crystal, case, theory, remark, infrared intensity per cell for polarization perpendicular to the surface [km/mol]
hydroxylated (101) face of α-cristobalite SiO2 with 4.9 OH nm⁻² present as single silanols, "band of the bend of OH bonded to Hf and Si (one mode per cell) at the reacting site after the step O-HfBr3* + H2S → O-HfBr2(SH)* + HBr (earlier: HfBr4 binds at O-H and loses Br as HBr), computational cell 1.6 nm² in area", r2SCAN+rVV10, not checked against measurements; the product may have lower forms, 140